Calculated properties

According to r2SCAN+rVV10, Al3CoY3Si2 (P-62m) (shear strain of +1.5% between the [0001] and [1-100] directions) has a DOS near EF (about ±0.2 eV) of 0.262 states/eV per atom, an energy difference ΔE with respect to the unstrained lattice of 1.420 meV per atom and a τ of 1.626 GPa.

According to r2SCAN meta-GGA, Pb3Ag2Zn2P4 (P-3m1) has a mass per unit volume of 7.558 g/cm3, a mean distance to the closest neighbouring atom of 2.646 Å, a lattice parameter along the a axis of 4.230 Å, a c lattice constant of 15.48 Å and an average of the 12 shortest interatomic distances from the Pb site of 3.269 Å.

At the PET-OMAD-S (machine-learned potential) level, Al2Ga3N4P (R3m) (remark: without LO-TO splitting) shows a highest-frequency Γ mode without LO–TO splitting of 740 1/cm.

At the DFT (PBEsol) level, NiCo2Fe3Mn6 (Cm) ((001) plane strained biaxially by +0.5%) shows a volume per atom of 10.1 Å³/atom.

According to HSE06 hybrid DFT, Sc2La8Sb2SeS3 (C2/m) has a DOS near EF (about ±0.4 eV) of 0.649 states/eV per atom.

At the HSEsol level, Al3Fe5 (Im-3m) shows a calculated VBM–CBM gap of 0.00 eV.

According to GLLB-SC, corundum-type indium oxide (shear strain of +0.75% between the [0001] and [1-100] directions) has a calculated lowest direct band-gap energy E_dir of 3.000 eV. Experimentally, unstrained In2O3 (bixbyite, Ia-3) has a band gap of 2.9 eV.

At the r2SCAN+D3(BJ) level, WNbS2Se2 (Pm) ((001) plane strained biaxially by -0.8%) shows a first-shell S bond distance (max.) of 2.429 Å and a perpendicular strain ε⊥ along the (001) normal of 0.231 %.

According to HSE06 hybrid DFT, InSiGe2C3N (Pm) has a mass per unit volume of 5.755 g/cm3, a mean distance to the closest neighbouring atom of 1.926 Å, a lattice parameter along the a axis of 5.338 Å, a length of lattice vector b of 3.233 Å, a c lattice constant of 5.655 Å and a ∠(a, c) of the conventional cell of 90.38 deg.

At the DFT (PBEsol) level, Sc2Ru4GaTl (P4/mmm) shows a DOS near EF (about ±0.2 eV) of 1.211 states/eV per atom.

According to HSEsol, C6Cl2N2S4 (P2_1/c) has a calculated lowest direct band-gap energy E_dir of 1.405 eV.

According to DFT-LDA, RbLiHgTe2 (I-4m2) (on the lattice of CsLiHgTe2) has an elastic constant C33 of 30.29 GPa, an elastic constant C44 of 6.45 GPa, a Poisson's ratio νH in the Hill approximation of 0.286, a speed of sound (longitudinal, polycrystalline) of 2.336 km s⁻¹, a polycrystalline shear wave velocity of 1.278 km s⁻¹ and a Debye characteristic temperature from elastic data of 135.3 K.